With DD-r2SCAN, we obtain for Nb replacing Si in beta-silicon nitride (space group P6_3/m) (overall spin moment 1 μB when the defect charge is -2, 0 μB when it is -3) (remark: one charge is never the lowest (negative U)) an E(−3/−2) - E_VBM of 6.48 eV and an E_CBM - E(−3/−2) of 0.47 eV.
Calculations on an O atom (neighbours Ga at 1.85 Å (which has 5 O), In at 2.18 Å (6 O), In at 2.27 Å (6 O), In at 2.45 Å (4 O); 2.81 Å from the defect) at interstitial H (charge -1; as H on metal; nearest metals In at 1.8 Å, Zn at 2.0 Å, Ga at 2.9 Å, Ga at 3.0 Å and Ga at 3.2 Å) in InGaZnO4 with an amorphous structure with HSE06 on r2SCAN geometries (remark: such values missed their lab check; a learned potential made the glass; usually not the lowest form at this charge; includes a lasting rearrangement of the glass) yield an oxygen-17 quadrupolar coupling C_Q of -3.03 MHz and an asymmetry parameter of the nuclear quadrupole interaction of 0.45.